Calculations on the point defect Mg_{Zr} in monoclinic zirconium dioxide [P21/c, #14] (charge 0, atom: Zr with 6 O at 2.06 to 2.23 Å, 3.7 Å from the defect) with HSE06 ΔSCF on r2SCAN geometries (remark: such values missed their lab check, which had only other elements) yield a Zr 3d BE shift vs. pristine crystal of 0.05 eV.
With PBEsol ΔSCF on r2SCAN geometries, we obtain for a nearest-neighbor Zr_{Hf}–V_{O} pair in m-hafnia (charge +2, on the O site with 3 Hf at 2.04 to 2.14 Å, atom: Zr with 6 O at 2.03 to 2.21 Å, part of the defect) (remark: such values missed their lab check, which had only other elements) a Zr 3d core-level shift with respect to Zr_Hf in the 0 charge state of 0.58 eV.
Calculations on a Zr atom (bonded to 6 O at 2.00 to 2.23 Å; 1.2 Å into the orthorhombic Hf0.5Zr0.5O2 from the interface) in a stack of (100)-oriented orthorhombic Hf0.5Zr0.5O2 on amorphous SiO2 with r2SCAN ΔSCF on HSE06 geometries (remark: atoms' shifts narrowly missed their lab check; one small model of the interface; the alloy is an ordered stand-in) yield a Zr 3d BE shift (vs. mean line inside orthorhombic Hf0.5Zr0.5O2) of -0.24 eV.
With PBEsol ΔSCF on r2SCAN geometries, we obtain for a Zr atom (bonded to 8 O at 2.10 to 2.53 Å; 3.2 Å from the defect's centre; 3.0 Å into the monoclinic ZrO2(010) from the electrode's outer plane) at H on O's site (2.0 Å into the monoclinic ZrO2(010) from the electrode's outer plane) in a stack of TiN(001)/m-ZrO2(010)/TiN(001) (+5.5 O/nm²) (remark: atoms' shifts narrowly missed their lab check; one small model of the interface; includes a wider rearrangement of the stack; atoms move off their sites; without the defect, a final state screened by an electron from the metal, up to 1 eV under the poorly screened one; a final state screened by an electron from the metal, up to 1 eV under the poorly screened one) a Zr 3d core-level shift relative to the same atom in the defect-free structure of 0.18 eV, an initial-state contribution to the Zr 3d core-level shift relative to the same atom without the defect of 0.26 eV and a final-state component of the Zr 3d CLS vs. the same atom in the defect-free cell of -0.08 eV.
With r2SCAN ΔSCF, we obtain for a nearest-neighbor C_{O}–H_{i} pair in HZO [Pc, #7] (polar orthorhombic phase, Hf and Zr in alternate (001) planes, charge +3, on the O site with 2 Zr at 2.04 to 2.16 Å and 1 Hf at 2.13 Å, atom: Zr with 6 O at 2.01 to 2.28 Å, 1 H at 2.42 Å and 1 C at 2.54 Å, 2.3 Å from the defect) (remark: such values missed their lab check, which had only other elements) a Zr 3d BE shift vs. pristine crystal of 0.87 eV, an initial-state Zr 3d binding-energy shift with respect to the pristine crystal of 0.93 eV and a core-hole screening component of the zirconium 3d XPS chemical shift vs. the defect-free crystal of -0.06 eV.
Calculations on a Zr atom (bonded to 5 O at 2.05 to 2.42 Å; 2.4 Å from the defect's centre; 2.0 Å into the amorphous ZrO2 from the interface) at an O vacancy (charge +1; spin moment 1 μB; 3.1 Å into the amorphous ZrO2 from the interface) in a stack of amorphous ZrO2/amorphous Al2O3 heterostructure with HSE06 ΔSCF (remark: atoms' shifts narrowly missed their lab check; one small model of the interface; the mean of any spin-split line; includes a wider rearrangement of the stack) yield a Zr 3d core-level shift relative to the same atom in the defect-free structure of -0.96 eV.
Calculations on a nearest-neighbor V_{O}–V_{Zr} pair in zircon (ZrSiO4) (charge -2, atom: Zr with 7 O at 1.98 to 2.44 Å, 2.3 Å from the defect) with r2SCAN ΔSCF (remark: such values missed their lab check, which had only other elements) yield a Zr 3d BE shift vs. pristine crystal of -0.37 eV, an initial-state Zr 3d binding-energy shift with respect to the pristine crystal of -0.43 eV and a core-hole screening component of the zirconium 3d XPS chemical shift vs. the defect-free crystal of 0.06 eV.